First-principles data

α-cristobalite SiO2(101) with 4.9 single silanols per nm², band of the bend of CH bonded to two C and Hf (mixed with the C-C stretch of CH bonded to two C and Hf; the highest in wavenumber of 6 such; 4 modes per cell) at the reacting site after the step O-H* + HfCp2Me2 → O-Hf(C5H5)2Me* + CH4, 1.6 nm² cell by PBEsol (remark: such values missed their lab check in r2SCAN+rVV10; the product may have lower forms) → intensity-weighted harmonic frequency ΣI_iω_i/ΣI_i 1427 cm-1